Simulation summary

| compound | system | functional | remark | adsorption energy of the intact molecule, negative when bound [eV] |
|---|---|---|---|---|
| AlN(0001) with 3/4 ML NH2 and 1/4 ML NH3 on the top-layer Al atoms | tricarbonyl(1,3-cyclohexadiene)ruthenium adsorbed, 1.00 nm² cell | HSE06-D3(BJ)//r2SCAN+rVV10 | not checked against measurements; the polar slab has an unscreened field | -0.63 |
| amorphous TiO2 with 4.1×10¹⁴ OH/cm² | MoO2Cl2 adsorbed on a full inhibitor layer of (dimethylamino)trimethylsilane (bound by SiMe3(NMe2) + H* → SiC3H9* + C2H7N; 3.4 per nm²), 1.46 nm² cell | optB88-vdW//r2SCAN+rVV10 | not checked against measurements; one patch of a glass that a learned potential made | -0.61 |
| clean (100)-oriented TiN surface | WCl5 adsorbed on a full inhibitor layer of acetic acid (bound by AcOH → C2H3O2* + ½ H2; 5.6 per nm²), 1.78 nm² cell | r2SCAN+rVV10 | not checked against measurements; the adsorbed precursor is ionized, so this holds only at about one per cell | -1.44 |
| bare Ru(0001) slab | H2 adsorbed on a full inhibitor layer of (dimethylamino)trimethylsilane (bound by SiMe3(NMe2) → SiC5H14N* + ½ H2; 1.9 per nm²), 1.57 nm² cell | RPBE//r2SCAN+rVV10 | r2SCAN+rVV10 missed its lab check on layers' densities and losses; includes a rearrangement of the surface; the adsorbed molecule has a nearly broken bond | 0.17 |